First-principles data

At the vdW-DF-C09 level, the (11-20) surface of LaYP2 [R-3m] (10.2 Å film) shows a calculated bandgap of 0.00 eV.
At the LDA level, a sheet of Sn3Pt2S10 [C2/m] (2 layers) shows a calculated bandgap of 1.43 eV.
According to HSE06, Zn2NH [Fddd] has a calculated bandgap of 1.81 eV.
According to HISS+SOC, the (11-20) surface of HgZn2S2Se [P3m1] (4.0 Å film) has a calculated bandgap of 3.37 eV.
According to r2SCAN, HfV4W4 [#44] has a calculated bandgap of 0.00 eV.
According to HSE06, the Ag3BaSb2(110) surface [#12] (8.8 Å thick) has a calculated bandgap of 0.00 eV.
At the LDA level, the Al3Au2CuHf3(10-10) surface [#189] (17.5 Å thick) shows a calculated bandgap of 0.00 eV.
According to HSE06, CdSe3TeZn3 [#156] has a calculated bandgap of 0.72 eV.